Simulation summary

ErMg₂ Laves phase(101̄0) surface (top layer Er₂Mg, then 2 Mg) was studied in r²SCAN, where its work function equals 3.46 eV.

A neutral S vacancy in Ho5S7 in C2/m (site 4i at 0.04 0 0.79, S-rich) was studied in r²SCAN, where its unrelaxed formation energy equals 5.00 eV.

An aluminum–tantalum defect pair (Al_Hf–Ta_Hf) in ferroelectric orthorhombic hafnia was studied in r²SCAN (remark: some electrons of Al_Hf–Ta_Hf(-5) may be the host's own; Al_Hf–Ta_Hf(-5) may not be converged; some electrons of Ta_Hf(-4) may be the host's own), where its binding energy (positive if they attract) (Al_Hf(-1) + Ta_Hf(-4) → Al_Hf–Ta_Hf(-5)) equals -0.27 eV.

Within HSE, a vacancy–vacancy defect pair (Va_Si–Va_Si) in 4H-silicon carbide in P6₃mc, #186 (remark: v_Si–v_Si(-4) can rearrange into a lower defect; v_Si–v_Si(-4) may not be converged; another spin is within 0.1 eV) is found to have a net spin moment (charge -4) of 4 μB.

Within r2SCAN+rVV10, chalcopyrite silver indium selenide(102) surface (top layer AgInSe₂, then AgInSe₂, from the bulk band edges) is found to have an ionization potential of 5.62 eV.

Within r2SCAN+rVV10 with HSE06 band edges, C on As's site in K2LiInAs2 in Cmce (site 8e at 0.25 0.4 0.25, in the growth that favours it most) is found to have a formation energy with Fermi level at valence band top (charge +1) of 3.29 eV, a formation energy with Fermi level at valence band top (charge 0) of 3.35 eV and a formation energy with Fermi level at valence band top (charge -1) of 4.05 eV.

Within r2SCAN with HSE06 band edges, a vacant barium site in BaZnAsF in P4/nmm, #129 (at the chemical potential limit most favorable to the defect) is found to have a formation energy with Fermi level in mid gap of 1.62 eV.

Sr₂CrMoO₆(201̄) surface in C2/m, #12 (top layer a half layer of Cr, then 2 O) was studied in r2SCAN+U, where its outer atoms move out from slab middle (Cr) equals -0.35 Å.

Ce₂CoSi₃(101̄0) surface in P6/mmm, #191 (top layer a half layer of Ce, then 2 Si) was studied in r²SCAN, where its outer atoms move out from slab middle (Ce) equals -0.13 Å.

defect chalcopyrite zinc aluminum selenide(110) surface (top layer a half layer of AlSe₂, then ZnAlSe₂) was studied in r²SCAN, where its filled surface states above valence top equals 1.01 eV, its empty surface states below conduction bottom equals 0.12 eV and its tensile surface stress averaged over directions equals 0.4 N/m.

Within r²SCAN, the (100) surface of Cr3PdN in P-4m2 (ending in CrPd over Cr2N) is found to have a work function of 3.74 eV.

F on S's site in BaPt2S3 in P41212 (site 8b at 0.17 0.26 0.75, in the growth that favours it most) was studied in r2SCAN with HSE06 band edges (remark: further charges may be stable), where its formation energy with Fermi level in mid gap equals 2.25 eV.